r2SCAN+rVV10 run on H₂ adsorbed on an amorphous HfO₂ surface carrying 6.7 F per nm², associative (non-dissociative) adsorption at 0.84 nm⁻² (remark: one small patch, and a learned potential made the glass; the surface is metastable, as it has a lower form) finished: shortest bond length between an H atom of the adsorbate and an Hf atom of the surface = 2.50 angstrom, largest change in hydrogen-hydrogen bond length on adsorption = 0.009 angstrom